First-principles data

We ran SevenNet-0 (machine-learned potential) on Y<sub>3</sub>Ni<sub>2</sub>AgAl<sub>3</sub> (space group P-62m, hexagonal) and found that its volume is 19.2 Å³/atom.

We ran rev-vdW-DF2 on Mo4SSe3Te4 (space group Cm) (at 8 GPa) and found that its volume is 20.1 Å³/atom.

We ran r2SCAN meta-GGA on HfZr<sub>2</sub>VN<sub>4</sub> (space group C2, monoclinic) (FM spin arrangement) and found that its volume is 11.4 Å³/atom.

We ran DFT (PBEsol) on RuCuZn<sub>2</sub> (space group P4/mmm, tetragonal) and found that its volume is 12.8 Å³/atom.